Calculated properties

[PBEsol] rhombohedral Au5Sb (space group No. 155): unit-cell parameter a = 5.195 angstrom, lattice parameter c = 13.96 angstrom
[PW91] CaZn2As2 (space group P-3m1), (10-11) surface, 6.4 Å film: ionization energy = 4.81 eV
[MS2] C11b CuZr2, (110)-oriented surface, 11.3 Å film: calculated electronic band gap = 0.00 eV [observed: bulk CuZr2 (I4/mmm): band gap 0 eV (a metal, no gap)]
[rVV10] AuHO2 (space group Pmn21), sheet, 1 layer (remark: doubtful): ionization energy = 6.55 eV
[PBE+D3(BJ)] 2H-WSe2 (space group No. 194), substitutional sulfur impurity at the selenium site, 1 in 16: unit-cell parameter a = 3.272 angstrom, lattice parameter c = 12.76 angstrom, average distance from the dopant site to its 3 nearest neighbors = 2.411 angstrom, ΔV/V (per-atom volumes) = -0.717 %
[HSEsol] rhombohedral InScO3 (space group No. 155): calculated electronic band gap = 4.39 eV
[MACE-MPA-0 (machine-learned potential)] Y2ScIn2N5 (space group Immm): speed of sound (shear waves, polycrystal) = 3.974 km/s, ΘD (elastic) = 551.4 K
[PBE] L12 Ag3Mg, (111)-oriented surface, 7.2 Å film: average nearest-neighbor distance = 2.935 angstrom, z_max − z_min of the slab's atomic positions = 4.934 angstrom, shortest nearest-neighbor distance = 2.928 angstrom
[PBE+D3(BJ)] MnReS4 (space group P-1), sheet, 2 layers (remark: doubtful): cleavage energy Ecl = 0.47 J/m2
[r2SCAN+D3(BJ)] hexagonal InGaS2 (space group No. 186), nanosheet, 2 layers (remark: doubtful): electron affinity χ = 4.83 eV
[r2SCAN] silver subfluoride (Ag2F) (space group No. 164), neutral vacant fluorine site, 27-atom cell: D(E) averaged from about 0.4 eV below to about 0.4 eV above EF = 0.136 states/eV per atom
[vdW-DF-C09] monoclinic WMoS2Te2 (space group No. 6), substitutional antimony impurity at the sulfur site (site 4 of 4), 25% Sb: D(E) averaged from about 0.4 eV below to about 0.4 eV above EF = 0.373 states/eV per atom
[LDA] rhombohedral In2CO (space group No. 160), substitutional phosphorus impurity at the oxygen site, 1 in 7: D(E) averaged from about 0.4 eV below to about 0.4 eV above EF = 0.177 states/eV per atom
[PBE] InGa7Se5S3, nanosheet: electron band mass = 0.19 m_0
[PBE] In3GaO6 (space group R3), neutral In vacancy (site 2 of 3), 40-atom cell: average displacement of first-nearest-neighbor atoms away from the defect site = 0.181 angstrom, maximum host-atom displacement Δr_max = 0.364 angstrom
[PBE] gamma-TiCu, (100)-oriented surface, 10.9 Å film: average nearest-neighbor distance = 2.583 angstrom, z_max − z_min of the slab's atomic positions = 9.300 angstrom, shortest nearest-neighbor distance = 2.542 angstrom
[PBEsol] LaLuCO (space group R3m), neutral La vacancy, 28-atom cell, from the pure elements: formation energy = 4.94 eV
[PBE] trigonal Ga2NP (space group No. 156), (11-20)-oriented surface, 7.1 Å film: ionization energy = 5.35 eV
[PBEsol] GaAlN2 (space group P3m1), (11-20) surface, 9.4 Å film: electron affinity χ = 3.54 eV
[PBEsol] Pb4Sn4S4TeSe3 (space group R3m): mixing enthalpy with respect to R3m PbSnSSe and R3m PbSnSTe = 7.654 meV atom⁻¹
[PBEsol] TaNiSi (space group F-43m), neutral Si vacancy, 24-atom cell, from the pure elements: formation energy = 2.16 eV
[PBE] monoclinic Co2Cu (space group No. 10), (001)-oriented surface, 18.2 Å film: net magnetization = 1.11 Bohr magnetons per atom
[r2SCAN] rock-salt PbSe (space group Fm-3m), (110) surface, 10.8 Å film: calculated Eg^dir = 0.265 eV [observed: bulk PbSe (rocksalt, Fm-3m): smallest direct gap 0.29 eV (300 K)]
[PBEsol] tetragonal Cs2IBr (space group No. 139), substitutional tellurium impurity at the bromine site, under -0.8% of biaxial strain in the (001) plane, 1 in 8: substitution energy E_sub = 3.15 eV